First-principles data

| Compound | System | Method | Remark | Result |
|---|---|---|---|---|
| Rh adatom at a close-packed Cu(100) step | - | r2SCAN+rVV10 | this method missed its lab check on metal adatoms; one such structure, met by chance | adsorption energy relative to the gas-phase atom after incorporation into or restructuring of the surface -4.984 eV |
| Ru(10-15) slab with a CH3C adsorbate layer | 1.35 nm² cell | rev-vdW-DF2 | - | work function for an areal density of 5.9 adsorbates per nm² 3.73 eV; Bader net charge per adsorbed species (mean) at 5.9/nm² -0.46 e; work function for an areal density of 7.4 adsorbates per nm² 3.60 eV; Bader net charge per adsorbed species (mean) at 7.4/nm² -0.45 e; work function for an areal density of 8.9 adsorbates per nm² 3.38 eV; Bader net charge per adsorbed species (mean) at 8.9/nm² -0.44 e |